SbAsTeSe2 in R3m by r2SCAN+rVV10 → net spin moment 0.0 μB/atom
NiPt8 in I4/mmm by PBEsol+DMFT at 600 K with a fixed double counting, paramagnetic → band gap of the paramagnetic state from DMFT 0.0 eV, mass enhancement m*/m from DFT+DMFT 1.28, linear specific-heat coefficient γ (DMFT, per f.u.) 52.5 mJ/(mol K²), largest instantaneous local magnetic moment along one axis from DMFT 1.07 μ_B, largest long-lived local moment along one axis in paramagnetic DMFT 0.53 μ_B